With HSE06 on r²SCAN geometries, we obtain for an O atom (bonded to 2 In, 1 Ga and 1 Zn; 3.04 Å from the defect) at interstitial H (charge -1; as a hydroxyl; nearest metals Ga at 2.5 Å, In at 2.6 Å, In at 2.9 Å, Ga at 2.9 Å and In at 3.0 Å) in a-InGaZnO4 at a low density of 5.24 g/cm³ (remark: such values missed their lab check; a learned potential made the glass; metals trap two of the electrons, and in HSE06 such forms are almost never as stable as charge +1; includes a lasting rearrangement of the glass) a nuclear quadrupole coupling constant C_Q of ¹⁷O of -2.95 MHz. With LAK on r²SCAN geometries, we obtain for an O atom (bonded to 2 In, 1 Ga and 1 Zn; 2.71 Å from the defect) at an O vacancy holding one H (charge +1; as H on metal; the missing O was bonded to 1 In and 2 Ga; nearest metals Ga at 1.8 Å, In at 2.0 Å, Ga at 2.7 Å, Zn at 3.2 Å and In at 3.3 Å) in amorphous InGaZnO_x (In/Ga/Zn molar ratio 2/1/1) (remark: such values missed their lab check; a learned potential made the glass) a nuclear quadrupole coupling constant C_Q of ¹⁷O of -1.81 MHz. With HSE06 on r²SCAN geometries, we obtain for an O atom (bonded to 2 In and 1 Ga; 3.94 Å from the defect) at an O vacancy holding one H (charge -1; as H on metal; the missing O was bonded to 3 In; nearest metals In at 2.1 Å, In at 2.2 Å, In at 2.3 Å, In at 2.6 Å and In at 3.6 Å) in amorphous InGaZnO_x (In/Ga/Zn molar ratio 10/1/1) (remark: such values missed their lab check; a learned potential made the glass; it may ionize in a larger cell; metals trap two of the electrons, and in HSE06 such forms are almost never as stable as charge +1) a nuclear quadrupole coupling constant C_Q of ¹⁷O of 5.25 MHz. With r2SCAN, we obtain for an O atom (bonded to 3 In and 1 Zn at 2.02 to 2.26 Å) (the 3rd highest in coupling of 3 such) in amorphous InGaZnO_x (In/Ga/Zn molar ratio 3/1/2) (defect-free, quenched sample 4) (remark: such values missed their lab check; a learned potential made the glass) a nuclear quadrupole coupling constant C_Q of ¹⁷O of -2.10 MHz and an asymmetry ηQ of the quadrupole coupling tensor of 0.38. Calculations on an O atom (bonded to 1 In, 1 Ga and 1 Zn at 1.84 to 2.07 Å) in amorphous In-Ga-Zn oxide (In:Ga:Zn = 1:3:2) (defect-free, quenched sample 4) with r2SCAN (remark: such values missed their lab check; a learned potential made the glass) yield a nuclear quadrupole coupling constant C_Q of ¹⁷O of 5.00 MHz and an asymmetry ηQ of the quadrupole coupling tensor of 0.34. Calculations on an O atom (bonded to 1 In and 3 Ga; to 1 In and 2 Ga without the defect; 3.09 Å from the defect) at an O vacancy (charge 0; the missing O was bonded to 2 In and 2 Ga; nearest metals Ga at 1.8 Å, In at 1.8 Å, Ga at 2.2 Å, In at 2.8 Å and Ga at 3.5 Å) in indium gallium oxide (amorphous, 1 In per 2 Ga) with LAK on r²SCAN geometries (remark: such values missed their lab check; a learned potential made the glass; includes a lasting rearrangement of the glass; the sign means little, as η is near 1) yield a nuclear quadrupole coupling constant C_Q of ¹⁷O of 2.58 MHz. With r2SCAN, we obtain for an O atom (bonded to 4 Zn at 1.91 to 2.00 Å) in gallium zinc oxide (amorphous, 1 Ga per 5 Zn) (defect-free, quenched sample 1) (remark: such values missed their lab check; a learned potential made the glass) a nuclear quadrupole coupling constant C_Q of ¹⁷O of 1.40 MHz and an asymmetry ηQ of the quadrupole coupling tensor of 0.21.